Al-terminated γ-TiAl(110) surface with one topmost-layer Al atom replaced by F, indices of the four-atom cell, F relaxes off the site; r²SCAN+rVV10 on rescaled rev-vdW-DF2 geometries (remark: the same calculation in rev-vdW-DF2 missed its lab check on pure metals; the slab may have a lower magnetic state); substitution energy (F taken from gaseous HF minus ½ H2, Al returned to solid Al) -0.43 eV; segregation energy (from the like site 5.5 Å deep, negative if this site is favored) -2.19 eV
substitutional Pt on one Si site 5.1 Å below the Si-terminated PtSi(011) surface, axes b < a < c; RPBE on rescaled rev-vdW-DF2 geometries (remark: the same calculation in rev-vdW-DF2 missed its lab check on pure metals); substitution energy (Pt taken from solid Pt, Si returned to solid Si) 1.08 eV
Zr substituting for one Al atom at a depth of 2.5 Å in Al/Sc-terminated Al3Sc(111); r²SCAN+rVV10 on rescaled rev-vdW-DF2 geometries (remark: the same calculation in rev-vdW-DF2 missed its lab check on pure metals); substitution energy (Zr taken from solid Zr, Al returned to solid Al) 1.00 eV; segregation energy (from the like site 4.9 Å deep, negative if this site is favored) -0.20 eV
single O-for-Mo substitution 4.6 Å deep in the Mo/Si-terminated (110) slab of tetragonal MoSi2, O relaxes off the site; rev-vdW-DF2 (remark: this method missed its lab check on pure metals); substitution energy (O taken from gaseous H2O minus H2, Mo returned to solid Mo) 3.71 eV